Q: What does PBEsol give for C12Mg7Na (P1) (middle pair)?
A: The E(pair) − E(isolated defects) is 0.013 eV.

Task: estimate the PET-OMAD-S (machine-learned potential) result for BeAl6P2As5 (C2) (far pair).
Answer: E(pair) − E(isolated defects) 0.048 eV

Task: estimate the r2SCAN50 result for Rb4Ag2As2SeS7 (P1) (far pair) (remark: doubtful: it includes the strain energy of another functional's geometry).
Answer: E(pair) − E(isolated defects) -0.019 eV

Q: What does r2SCAN give for LuCd8S9 (Cm) (close pair) (remark: doubtful)?
A: The E(pair) − E(isolated defects) is 0.414 eV.

Q: What does r2SCAN give for Sc14Hf14Ir19Pd2 (P1) (far pair) (remark: doubtful: the cells may differ in a second way, such as a distortion that only some of them made, so their differences needn't come from the stated change)?
A: The E(pair) − E(isolated defects) is -0.101 eV.

Task: estimate the EAM (force field) result for Au18Pd13Pt2 (P1) (close pair).
Answer: E(pair) − E(isolated defects) -0.078 eV

Q: What does r2SCAN give for Ge6NbSc9 (P-31m) (far pair)?
A: The E(pair) − E(isolated defects) is -0.318 eV.

Q: What does SevenNet-0 (machine-learned potential) give for As8P3SbTa6 (Cm) (middle pair)?
A: The E(pair) − E(isolated defects) is 0.010 eV.

Q: What does r2SCAN give for Ag4Bi2Sb2TeSe7 (P1) (close pair) (remark: doubtful: the reference from which the result counts may be unsound)?
A: The E(pair) − E(isolated defects) is 0.067 eV.

Task: estimate the r2SCAN result for Al2O11PSc6 (P1) (close pair).
Answer: E(pair) − E(isolated defects) -3.572 eV

Task: estimate the SevenNet-l3i5 (machine-learned potential) result for Fe8Pt7Sb (I4/mmm) (middle pair).
Answer: E(pair) − E(isolated defects) -0.496 eV

Q: What does vdW-DF3-opt2 give for B25In2P27 (Imm2) (close pair) (remark: doubtful: it includes the strain energy of another functional's geometry)?
A: The E(pair) − E(isolated defects) is -0.337 eV.

Task: estimate the HSE06 result for Al22Ga2Hf9Sc3 (P1) (close pair) (remark: doubtful: it includes the strain energy of another functional's geometry).
Answer: E(pair) − E(isolated defects) -0.023 eV

Q: What does r2SCAN give for AsPt4S6Se5Zr2 (Cm) (far pair) (remark: doubtful: it includes the strain energy of another functional's geometry)?
A: The E(pair) − E(isolated defects) is 1.458 eV.

Q: What does PBEsol give for Li2H2Zn2C2SeO7 (Pm) (middle pair)?
A: The E(pair) − E(isolated defects) is 0.121 eV.

Q: What does MACE-MPA-0 (machine-learned potential) give for NbSi7N8O4 (P1) (close pair)?
A: The E(pair) − E(isolated defects) is -0.486 eV.

Q: What does HSE06 give for Al4N4NaTi7 (Aem2) (far pair) (remark: doubtful: it includes the strain energy of another functional's geometry)?
A: The E(pair) − E(isolated defects) is -0.134 eV.

Task: estimate the LDA result for Mg7PTe8 (Fmm2) (close pair).
Answer: E(pair) − E(isolated defects) -1.260 eV

Task: estimate the vdW-DF3-opt1 result for Ti4Nb4Mo7Pb (Cmmm) (middle pair) (remark: doubtful: it includes the strain energy of another functional's geometry).
Answer: E(pair) − E(isolated defects) -0.013 eV

Task: estimate the PET-OMat-S (machine-learned potential) result for Ba7Tl12Zn2S14 (P1) (middle pair) (remark: doubtful: it includes the strain energy of another functional's geometry).
Answer: E(pair) − E(isolated defects) -0.344 eV

Task: estimate the r2SCAN result for Cu10I2Sn5Te13 (P1) (far pair).
Answer: E(pair) − E(isolated defects) -0.095 eV

Q: What does PET-OMat-S (machine-learned potential) give for Br3F3InO3Sn5 (P1) (far pair)?
A: The E(pair) − E(isolated defects) is -0.076 eV.

Q: What does r2SCAN+D3(BJ) give for CNb6S7 (Pm) (far pair) (remark: doubtful: it includes the strain energy of another functional's geometry)?
A: The E(pair) − E(isolated defects) is -0.183 eV.

Task: estimate the HISS result for LuO12Sr5 (Pm) (far pair) (remark: doubtful: it includes the strain energy of another functional's geometry).
Answer: E(pair) − E(isolated defects) -1.025 eV

Task: estimate the r2SCAN result for Cr15Sb (Cm) (middle pair) (remark: doubtful: the cell, or its vacuum, may be too small for this result).
Answer: E(pair) − E(isolated defects) -0.237 eV

Q: What does HSE12 give for As2Be3Cd12Se13 (I-4) (far pair) (remark: doubtful: it includes the strain energy of another functional's geometry)?
A: The E(pair) − E(isolated defects) is -0.097 eV.

Task: estimate the PBEsol result for BBa4O7 (P1) (close pair).
Answer: E(pair) − E(isolated defects) 4.680 eV

Q: What does r2SCAN give for AlAs7Ga7Si (P1) (far pair) (remark: doubtful: the cells may differ in a second way, such as a distortion that only some of them made, so their differences needn't come from the stated change)?
A: The E(pair) − E(isolated defects) is 0.168 eV.

Task: estimate the PBEsol result for Ag7Al4Hg (P1) (close pair) (remark: doubtful: the reference from which the result counts may be unsound).
Answer: E(pair) − E(isolated defects) 0.127 eV

Q: What does rMS-RPBEl give for In3Si3PTe8 (P1) (close pair) (remark: doubtful: it includes the strain energy of another functional's geometry)?
A: The E(pair) − E(isolated defects) is 0.047 eV.

Task: estimate the r2SCAN result for Al2In5Sb6Si (P1) (close pair).
Answer: E(pair) − E(isolated defects) 0.163 eV

Task: estimate the PBEsol result for Al16As5P10Si (P1) (middle pair) (remark: doubtful).
Answer: E(pair) − E(isolated defects) -0.121 eV